BaAg (Pm-3m) by DFT (r2SCAN) => partial DOS of Ba 5d states at E$_{F}$ per eV and Ba atom 1.26, partial DOS of Ag 4d states at E$_{F}$ per eV and Ag atom 0.036
NaTlCo$_{2}$Cl$_{8}$ (P-1, no. 2) by r2SCAN+U+rVV10 shifted to the HSE06 gap => calculated onset energy in excess of the band gap E$_{g}$ 0.04 eV, direct absorption onset at α = 10 μm⁻¹ 2.78 eV, α$_{dir}$(589 nm) 0.00 per μm, ideal solar conversion efficiency of a 0.5 micron thick PV cell without phonon-assisted absorption 14.3 %
Pd$_{6}$Ag$_{5}$Sn (P2/m, no. 10) by DFT (r2SCAN) => ε″ (interband, 0.5 eV) 72, ε″ (interband, 0.75 eV) 36, ε″ (interband, 1 eV) 26, ε″ (interband, 1.25 eV) 23, ε″ (interband, 1.5 eV) 21, ε″ (interband, 2 eV) 15
Pr$_{9}$Sb$_{5}$O$_{5}$ (P4/n, no. 85), 121Sb Mössbauer spectrum by r2SCAN+rVV10 => site-averaged isomer shift δ$_{IS}$ (rel. to InSb) 1.41 mm/s
Na$_{3}$Tm$_{2}$BiSe$_{6}$ (C2/m, no. 12) by r2SCAN+rVV10 => hole effective mass at 7° from the a axis 0.81 mₑ, b-axis hole effective mass 1.0 mₑ, hole effective mass at 7° from the normal to the ab plane 6.5 mₑ
ScFeRu (Imma, no. 74) by DFT (r2SCAN) => principal component of the electric field gradient at the scandium site 0.22 ×10²¹ V/m², EFG asymmetry parameter η at the Sc site 0.83, absolute value of the nuclear quadrupole coupling constant of scandium 1.16 MHz, max. NQR freq. (Sc) 0.230 MHz, principal component of the electric field gradient at the iron site -4.53 ×10²¹ V/m², EFG asymmetry parameter η at the Fe site 0.07
wendwilsonite (Ca$_{2}$Mg(AsO$_{4}$)$_{2}$·2H$_{2}$O) by DFT (r2SCAN) => H 1s PDOS per atom integrated over occupied states 0.4, centroid of the occupied H 1s PDOS (E$_{VBM}$ = 0) -6.51 eV, As 4s PDOS per atom integrated over occupied states 0.5, centroid of the occupied As 4s PDOS (E$_{VBM}$ = 0) -7.71 eV, As 4p PDOS per atom integrated over occupied states 1.2, centroid of the occupied As 4p PDOS (E$_{VBM}$ = 0) -3.97 eV
Ge$_{2}$Nb$_{2}$O$_{7}$ (P2$_{1}$, no. 4) by DFT (r2SCAN) => valence-band separation E$_{v1}$ − E$_{v2}$ 0.20 eV